Calculated properties

At the r²SCAN level, TiAl2 in I41/amd shows a highest phonon energy of 49 meV.

At the HSE06 with spin–orbit coupling level, hole transport in ZnSn₂F₆ in P2₁/c, No. 14 shows a Seebeck coefficient at 300 K (doping 1e+18 per cm³) of 692 μV/K, a Seebeck coefficient at 300 K (doping 1e+19 per cm³) of 494 μV/K, a Seebeck coefficient at 300 K (doping 1e+20 per cm³) of 299 μV/K and a Seebeck coefficient at 300 K (doping 1e+21 per cm³) of 126 μV/K.

At the r²SCAN level, EuBi₂O₄Br in P4/mmm, No. 123 (for T = 300 K) shows a lattice thermal conductivity of 7.5 W/(m K), an isotopically pure lattice thermal conductivity of 7.6 W/(m K), a lattice thermal conductivity in 100 nm grains of 5.3 W/(m K), a lattice thermal diffusivity of 3.7 mm²/s, an isochoric heat capacity of 2.02 MJ/(m³ K) and a heat capacity weighted anharmonic linewidth percent of frequency of 2.4.

According to r²SCAN, BaAgCuS2 in Cmme has a highest polar longitudinal frequency of 385 cm-1.